Cl-terminated Si₀.₅Ge₀.₅(001)-(2×1), pseudomorphically strained to Si (−2.0%), reaction GeH4(g) + Cl* → H* + GeH3Cl(g) (exchange with a surface group; the two bonds swap partners) at a surface Si atom, lateral cell area of 2.36 nm² by r2SCAN+rVV10 (remark: one random arrangement of the alloy) → d_H-Si (new bond, final state) 1.49 Å
methylated amorphous SiO₂ with 2.8 Si-CH₃/nm² and 1.4 OH/nm² (model of SiOCH), reaction CHO2* + H2 → HCOOH + H* at a full inhibitor layer of HCOOH (bound by HCOOH + OH* → CHO2* + H2O; 1.4 per nm²), slab cell with a surface area of 1.45 nm² by r2SCAN+rVV10 (remark: one patch of a glass that a learned potential made; the slab may have a lower form) → r(H–Si) for the bond formed, product structure 1.47 Å
Cl-covered Si(001)-2×1, strained by −1.5% in its plane, reaction GeH4(g) + Cl* → H* + GeH3Cl(g) (exchange with a surface group; the two bonds swap partners) at a surface Si atom, 2.29 nm² cell by r2SCAN+rVV10 → d_H-Si (new bond, final state) 1.49 Å
otherwise H-covered (0001) surface of 4H-SiC, reaction SiH3* → SiH2* + H* (decomposition of an adsorbed fragment; the group's H moves to a surface Si atom that is two bonds from its site) at two neighbouring top atoms (Si-SiH3 and bare Si), lateral cell area of 0.98 nm² by r2SCAN+rVV10 → d_H-Si (new bond, final state) 1.49 Å